Computed values

1. Mg4GeSe5 [I4/m], +1.5% isotropic strain within the (001) plane: GGA-PBEsol wavenumber of the lowest-lying optical phonon at the Brillouin zone centre (negative if imaginary) 76.53 cm⁻¹
2. KH2I [Pmmn]: r²SCAN CBM effective mass 0.45 mₑ
3. intermetallic Ti3Nb3Ir2 [Pmm2]: GGA-PBEsol (remark: without LO-TO splitting) maximum zone-center phonon frequency (no LO-TO splitting) 330 cm⁻¹
4. PbSnS2 (lead tin sulfide) [C2/m]: r²SCAN lattice parameter along the a axis 13.81 angstrom, b-axis length 4.168 angstrom, lattice constant c 7.232 angstrom, density 6.321 g cm⁻³, mean distance to the closest neighbouring atom 2.912 angstrom, interaxial angle β in the conventional cell 100.1 deg [expt.: PbSnS2 (teallite, Pnma): density = 6.501 g/cm³]
5. Hg2PI2 [P-1]: LDA formation energy from the elements -0.36 eV/atom
6. Y2OS2 [Cmc21]: r2SCAN+D3(BJ) CBM effective mass 0.61 mₑ
7. ordered W0.25Mo0.75Se2 [P-6m2], [11-20] axis strained uniaxially by +1.5%: rVV10 wavenumber of the lowest-lying optical phonon at the Brillouin zone centre (negative if imaginary) 15.14 cm⁻¹
8. Ti3O [R-3c]: r2SCAN+SOC D(E) averaged from about 0.2 eV below to about 0.2 eV above EF 0.502 states/eV per atom
9. BaAuGe3 (barium gold germanide) [I4mm]: r2SCAN+SOC D(E) averaged from about 0.2 eV below to about 0.2 eV above EF 0.232 states/eV per atom
10. Mn2CdSi (manganese cadmium silicide) [P4/mmm]: PET-OMat-S (machine-learned potential) wavenumber of the lowest-lying optical phonon at the Brillouin zone centre (negative if imaginary) 94.49 cm⁻¹
11. YbCu2Si2 (ytterbium copper silicide) [I4/mmm]: r²SCAN volume 15.5 A^3/atom
12. W3MoS4O4 [Pm]: MN15 calculated VBM–CBM gap 2.63 eV
13. YCoP2 (yttrium cobalt phosphide) [I-4m2]: RPA@r2SCAN (remark: doubtful: it includes the strain energy of another functional's geometry) formation energy from the elements -0.96 eV/atom
14. NiSe2 [P-3m1], +2.4% biaxial strain in the (0001) plane: LDA D(E) averaged from about 0.2 eV below to about 0.2 eV above EF 0.484 states/eV per atom, average Fermi velocity 5.033 10⁵ m/s
15. α-quartz SiO2 [P3221], +2.25% shear strain between [1-100] and [0001]: HSE06 mean distance to the closest neighbouring atom 1.610 angstrom, minimum first-shell coordination distance d_min of O 1.607 angstrom, maximum first-shell bond length around oxygen 1.615 angstrom
16. Li2TiF6 [Fm-3m]: PET-MAD-S 1.6 (machine-learned potential) formation energy from the elements -3.23 eV/atom
17. intermetallic InGa5Bi6 [P3m1], -3% isotropic strain within the (0001) plane: HSE06 calculated VBM–CBM gap 0.00 eV
18. intermetallic RuRh2Pt [I-4m2], [001] axis strained uniaxially by +1.5%: PET-OMat-S (machine-learned potential) volume 14.4 A^3/atom
19. Sr2SiO4 [I4/mmm]: GGA-PBEsol CBM effective mass 0.53 mₑ
20. NbCrC2 (niobium chromium carbide) [P4/mmm]: GGA-PBEsol volume 9.9 A^3/atom
21. LuScAu2O6 (lutetium scandium gold oxide) [P2/m], +4.5% biaxial strain in (100), no Poisson relaxation: HSE06 calculated lowest direct band-gap energy E_dir 1.674 eV, E_strain 63.91 meV/atom, average in-plane stress (tensile positive) 15.35 GPa
22. LaZrAu2Ge2 (lanthanum zirconium gold germanide) [P-3m1]: r²SCAN density 9.969 g cm⁻³, mean distance to the closest neighbouring atom 2.726 angstrom, lattice parameter along the a axis 4.369 angstrom, lattice constant c 7.751 angstrom, average distance from the Au site to its 7 nearest neighbors 2.837 angstrom
23. RbKS5 (rubidium potassium sulfide) [Cm], cell parameters taken from RbKSe5: GGA-PBEsol (remark: without LO-TO splitting) maximum zone-center phonon frequency (no LO-TO splitting) 488 cm⁻¹
24. TiPd2 [I4/mmm], -3% uniaxial strain along [001], other dimensions held: r²SCAN calculated VBM–CBM gap 0.00 eV